Computed values

H_i near the SiO$_2$/Si$_{0.75}$Ge$_{0.25}$(001) interface, Si$_{0.75}$Ge$_{0.25}$ coherently strained to Si, z = 6.8 Å into Si$_{0.75}$Ge$_{0.25}$ from interface 2, at charge +1 1 Ge and 1 Si neighbours, at charge -1 1 Si neighbours
functional: HISS
remark: one site in one model; its depth differs with its charge; the same calculation in HSE06 missed its lab check
thermodynamic charge transition level ε(+1/-1) referenced to the Si$_{0.75}$Ge$_{0.25}$ valence band maximum: 0.72 eV

V_Si near the interface of Si$_{0.75}$Ge$_{0.25}$ grown pseudomorphically on Si(001), 7.5 Å on the Si side of interface 1, site bonded to 4 Si atoms
functional: r2SCAN
remark: one site in one model; one charge is only metastable; the same calculation in HSE06 missed its lab check
thermodynamic charge transition level ε(+2/+1) referenced to the Si$_{0.75}$Ge$_{0.25}$ valence band maximum: -0.26 eV
thermodynamic charge transition level ε(+1/0) referenced to the Si$_{0.75}$Ge$_{0.25}$ valence band maximum: -0.17 eV

interstitial H near the interface of HfO2/SiO2 on Si0.75Ge0.25(001) strained to Si, 0.7 Å into the amorphous SiO2 from interface 4, the lower (001) face of Si0.75Ge0.25 against SiO2, bonded to 1 O at charge +1, bonded to 1 Si at charge -1
functional: TASK
remark: one site in one model; a metastable level in HSE06; the defect moves or rebonds away from this site; its depth differs with its charge; the same calculation in HSE06 missed its lab check
thermodynamic charge transition level ε(+1/0) referenced to the Si$_{0.75}$Ge$_{0.25}$ valence band maximum: 0.61 eV